DFT results

formula  symmetry  functional  remark  calculated electronic band gap [eV]
AgCd<sub>2</sub>AlSe<sub>4</sub>  I-42m, tetragonal  HSE06  -  1.9
LiGaGeO<sub>4</sub>  R-3, rhombohedral  r2SCAN  -  3.6
LiErSe<sub>2</sub>  R-3m, rhombohedral  GW (G₀W₀@r²SCAN)  4f levels left out  3.2
Rb2PbIBr6  P-1  r²SCAN+rVV10  -  0.0
HfRh2Pd  P4/mmm  r2SCAN  -  0.0
Cs<sub>2</sub>TcBr<sub>5</sub>F  I4mm, tetragonal  HSE06  -  2.9
Sc<sub>2</sub>MgIr<sub>4</sub>Ga  P4/mmm, tetragonal  r2SCAN  -  0.0
Ba<sub>3</sub>Fe<sub>2</sub>TiO<sub>8</sub>  Ama2, orthorhombic  HSE06  -  3.1
Li2PaIrO6  R-3  HSE06  -  1.4
C8H16Cu4I4S4  P4/n  HSE06  -  2.6
C<sub>12</sub>H<sub>22</sub>Er<sub>2</sub>O<sub>23</sub>  P1, triclinic  r²SCAN+rVV10  4f levels left out  5.1
GaBrCl  C2/m, monoclinic  HSE06  -  4.0